Simulation summary

| crystal | symmetry | system | functional | result |
|---|---|---|---|---|
| monoclinic Mg$_{2}$SnGeO$_{6}$ | Cm, monoclinic | -1% (100) biaxial strain | PET-OMat-S (machine-learned potential) | energy relative to the unstrained cell 1.477 meV/atom; mean in-plane stress, positive in tension -1.992 GPa |
| cubic PbV$_{2}$SnO$_{6}$ | Fm$\bar{3}$m, cubic | - | AM05 | net moment 0.1 μB per atom |
| cubic ordered GaSb$_{0.75}$P$_{0.25}$ | P$\bar{4}$3m, cubic | - | DFT-PBE | density 5.088 g/cm³; mean distance to the nearest neighbour 2.544 Å; lattice constant a 6.040 Å; mean distance from the Ga site to its 4 nearest neighbours 2.618 Å |
| rhombohedral TlBiSe$_{2}$ | R$\bar{3}$m, rhombohedral | at p = 6 GPa | LAK | mean electron mass 0.15 electron masses |